crystal; symmetry; functional; result
Sc6AuGa5 intermetallic; Cmmm; r2SCAN; "Fermi-level DOS projected onto Sc 3d orbitals (per eV per Sc atom) 0.85; Fermi-level DOS projected onto Au 5d orbitals (per eV per Au atom) 0.27; Fermi-level DOS projected onto Ga 4s orbitals (per eV per Ga atom) 0.032; Fermi-level DOS projected onto Ga 4p orbitals (per eV per Ga atom) 0.22"
FeIr6Ga5 intermetallic; Immm; r2SCAN; "Fermi-level DOS projected onto Fe 3d orbitals (per eV per Fe atom) 1.06; Fermi-level DOS projected onto Ir 5d orbitals (per eV per Ir atom) 0.46; Fermi-level DOS projected onto Ga 4s orbitals (per eV per Ga atom) 0.035; Fermi-level DOS projected onto Ga 4p orbitals (per eV per Ga atom) 0.067"
CoNi3Pd intermetallic; P21/m; r2SCAN; "Fermi-level DOS projected onto Co 3d orbitals (per eV per Co atom) 1.07; Fermi-level DOS projected onto Ni 3d orbitals (per eV per Ni atom) 1.27; Fermi-level DOS projected onto Pd 4d orbitals (per eV per Pd atom) 0.58"
BaNb4O5F; P4/mmm; r2SCAN; "Fermi-level DOS projected onto Ba 5d orbitals (per eV per Ba atom) 0.026; Fermi-level DOS projected onto Nb 4d orbitals (per eV per Nb atom) 0.41; Fermi-level DOS projected onto O 2p orbitals (per eV per O atom) 0.048; Fermi-level DOS projected onto F 2p orbitals (per eV per F atom) 0.012"
ScRuPdIn intermetallic; F-43m; r2SCAN; "Fermi-level DOS projected onto Sc 3d orbitals (per eV per Sc atom) 0.25; Fermi-level DOS projected onto Ru 4d orbitals (per eV per Ru atom) 0.35; Fermi-level DOS projected onto Pd 4d orbitals (per eV per Pd atom) 0.18; Fermi-level DOS projected onto In 5s orbitals (per eV per In atom) 0.008; Fermi-level DOS projected onto In 5p orbitals (per eV per In atom) 0.20"
Ra5HO4; C2/m; r2SCAN; "Fermi-level DOS projected onto Ra 6d orbitals (per eV per Ra atom) 0.49; Fermi-level DOS projected onto O 2p orbitals (per eV per O atom) 0.013; Fermi-level DOS projected onto H 1s orbitals (per eV per H atom) 0.003"
La6Ir2TeSe3; C2/m; r2SCAN+rVV10; "Fermi-level DOS projected onto La 5d orbitals (per eV per La atom) 0.69; Fermi-level DOS projected onto La 4f orbitals (per eV per La atom) 0.075; Fermi-level DOS projected onto Ir 5d orbitals (per eV per Ir atom) 0.097; Fermi-level DOS projected onto Te 5s orbitals (per eV per Te atom) 0.002; Fermi-level DOS projected onto Te 5p orbitals (per eV per Te atom) 0.047; Fermi-level DOS projected onto Se 4p orbitals (per eV per Se atom) 0.11"
La2Pt3Zn2; Cmcm; r2SCAN; "Fermi-level DOS projected onto La 5d orbitals (per eV per La atom) 0.85; Fermi-level DOS projected onto La 4f orbitals (per eV per La atom) 0.097; Fermi-level DOS projected onto Pt 5d orbitals (per eV per Pt atom) 0.19; Fermi-level DOS projected onto Zn 3d orbitals (per eV per Zn atom) 0.008"